Computed values

According to PET-OMAD-S (machine-learned potential), AgLiZnGeTe4 [I-4] has a lowest optical phonon at the zone centre (negative if imaginary) of 47.62 cm⁻¹.
According to PET-OMat-S (machine-learned potential), CrCo₂ intermetallic [Cmcm] has a lowest optical phonon at the zone centre (negative if imaginary) of 129.4 cm⁻¹.
At the DFT-PBEsol level, Zr4SnC2Se [P-6m2] shows a lowest optical phonon at the zone centre (negative if imaginary) of 75.84 cm⁻¹.
According to PET-OMAD-S (machine-learned potential), Cu₃PSe₄ (copper selenophosphate) [I4̄2m] has a lowest optical phonon at the zone centre (negative if imaginary) of 57.13 cm⁻¹.